Simulation summary

PbGeBi2Te5 (P1) / LDA (remark: doubtful: it includes the strain energy of another functional's geometry) / formation energy per atom: -0.1 eV atom⁻¹